Simulation summary

* wurtzite AlN with 16.7% In on the cation sublattice, the In atoms occupying only every other basal plane, stress-free Al40In8N48 supercell, lowest-barrier unconstrained polarization reversal pathway found in 48 f.u.: HSE06 on r2SCAN+rVV10 geometries (remark: not checked against measurements) switching barrier 91.5 meV per formula unit
* a-Al2O3, one Ne atom, min.-energy site, 1 cell, d(center–nearest atom) = 2.49 Å in pristine glass, min. contact d(Ne···Al) = 2.62 Å: PBE0-D3(BJ) on r2SCAN+rVV10 geometries (remark: not checked against measurements; a learned potential made the glass) solution energy (from the free gas, negative if bound) 0.21 eV
* the aqueous oxidation of the Si-Si bond of SiH2(OH)-SiH2BH3⁻ (a cluster model of boron-doped silicon) by H2O2, 3 further explicit waters, etchant at 1 mol/L, an alternative to the lowest path found, multistep oxidation: r2SCAN-D4/SMD//B3LYP-D4 (remark: this method missed its lab check) Gibbs energy barrier at 25 °C (largest rise from the reactants or any minimum reached first) 85.0 kJ/mol
* Cp adsorbed on Al/Ni-terminated NiAl(110) precovered with 0.6 Ni(Cp) per nm², lateral cell area: 1.64 nm²: rev-vdW-DF2 shortest bond from adsorbate C to surface Ni 2.15 Å, shortest bond from adsorbate C to surface Al 2.13 Å, longest C-C bond length within the adsorbate 1.48 Å